Task: estimate the r2SCAN result for the (0001) I1 intrinsic stacking fault in aluminium nitride (P6₃mc) (at an electron carrier density ne of 2×10^20 cm^-3) (remark: not checked against measurements).
Answer: fault energy 93.4 mJ/m²

Task: estimate the PBEsol on r2SCAN geometries result for the I2 stacking fault on (0001) in Ru (P63/mmc) (under 3% tensile strain along the plane's normal, counting the work against that constant stress) (remark: not checked against measurements).
Answer: fault energy 505 mJ/m²

Q: What does LDA on r2SCAN geometries give for the intrinsic stacking fault (ISF) on (111) in elemental rhodium (Fm-3m) (3% out-of-plane tensile strain, with work against the resulting constant stress counted in the energy) (remark: not checked against measurements)?
A: The fault energy is 221 mJ/m².

Q: What does HSE06 on r2SCAN geometries give for the I2 stacking fault on (0001) in GaN (P63mc) (remark: the same calculation in r2SCAN missed its lab check)?
A: The fault energy is 70.9 mJ/m².

Task: estimate the LDA on r2SCAN geometries result for the extrinsic (extra-plane) stacking fault on (111) in carborundum (F-43m) (remark: not checked against measurements).
Answer: fault energy -21.9 mJ/m²

Task: estimate the HSE06 on r2SCAN geometries result for the intrinsic stacking fault on (111) in ZnSe (F-43m) (under 2% tensile biaxial strain in the plane) (remark: not checked against measurements).
Answer: fault energy 16.6 mJ/m²

Q: What does LDA on r2SCAN geometries give for the (112) CTB in molybdenum (Im-3m) (in-plane biaxial strain of +2% (positive = tensile)) (remark: not checked against measurements)?
A: The fault energy is 611 mJ/m².

Q: What does LDA on r2SCAN geometries give for the (111) CTB in Ir₃Ta (Pm-3m) (remark: not checked against measurements)?
A: The fault energy is -17.6 mJ/m².

Task: estimate the PBEsol on r2SCAN geometries result for the intrinsic stacking fault (ISF) on (111) in platinum (Fm-3m) (in-plane biaxial strain of +2% (positive = tensile)) (remark: not checked against measurements).
Answer: fault energy 384 mJ/m²

Task: estimate the r2SCAN result for the intrinsic stacking fault on (111) in Ge (Fd-3m) (with 10×10²⁰ free electrons per cm³) (remark: not checked against measurements).
Answer: fault energy 61.2 mJ/m²

Task: estimate the HSE06 on r2SCAN geometries result for the intrinsic stacking fault (ISF) on (111) in elemental silicon (Fd-3m) (in-plane biaxial strain of +2% (positive = tensile)) (remark: not checked against measurements).
Answer: fault energy 77.0 mJ/m²

Task: estimate the r2SCAN result for the (11-20) prismatic stacking fault in indium mononitride (P6₃mc) (fault vector 1/2[1-101]) (remark: not checked against measurements).
Answer: fault energy 660 mJ/m²

Q: What does LDA on r2SCAN geometries give for the (0001) I1 intrinsic stacking fault in indium monoarsenide (P6₃mc) (remark: not checked against measurements)?
A: The fault energy is -18.2 mJ/m².

Q: What does PBEsol on r2SCAN geometries give for the intrinsic stacking fault on (111) in Al (Fm-3m) (under 3% compressive strain along the plane's normal, counting the work against that constant stress) (remark: not checked against measurements)?
A: The fault energy is 155 mJ/m².

Q: What does RPBE on r2SCAN geometries give for the (10-12) CTB in osmium (P6₃/mmc) (remark: not checked against measurements)?
A: The fault energy is 1199 mJ/m².

Task: estimate the RPBE on r2SCAN geometries result for the coherent twin boundary through the anions on (111) in HfN (Fm-3m) (remark: not checked against measurements).
Answer: fault energy 931 mJ/m²

Q: What does PBEsol on r2SCAN geometries give for the intrinsic stacking fault (ISF) on (111) in zinc telluride (F-43m) (at an electron carrier density ne of 2×10^20 cm^-3) (remark: not checked against measurements)?
A: The fault energy is 22.2 mJ/m².

Task: estimate the r2SCAN result for the (111) intrinsic stacking fault in a random fcc Al₀.₉₁₇Si₀.₀₈₃ alloy (local composition same as the bulk alloy (unsegregated)) (remark: this method missed its lab check).
Answer: fault energy 128 mJ/m²

Task: estimate the r2SCAN result for the shifted antiphase boundary on (110) in ZnS (F-43m) (after sliding sideways from the ideal structure) (remark: not checked against measurements).
Answer: fault energy 523 mJ/m²

Q: What does HSE06 on r2SCAN geometries give for the (111) CTB in aluminium arsenide (F-43m) (rotation twin, +2% biaxial in-plane strain (tension positive)) (remark: not checked against measurements)?
A: The fault energy is 14.8 mJ/m².

Task: estimate the PBEsol on r2SCAN geometries result for the (0001) I2 intrinsic stacking fault in zirconium (P6₃/mmc) (remark: not checked against measurements).
Answer: fault energy 207 mJ/m²

Task: estimate the HSE06 on r2SCAN geometries result for the (111) CTB in carbon (Fd-3m) (at an electron carrier density ne of 10×10^20 cm^-3) (remark: not checked against measurements; the cell has little or no gap).
Answer: fault energy 168 mJ/m²

Q: What does PBEsol on r2SCAN geometries give for the twin-like I3 (T2) stacking fault on (0001) planes in yttrium (P6₃/mmc) (remark: not checked against measurements)?
A: The fault energy is 41.3 mJ/m².

Task: estimate the r2SCAN result for the prismatic stacking fault on (11-20) in CdSe (P63mc) (with a shift of 1/2[1-101]) (remark: not checked against measurements).
Answer: fault energy 223 mJ/m²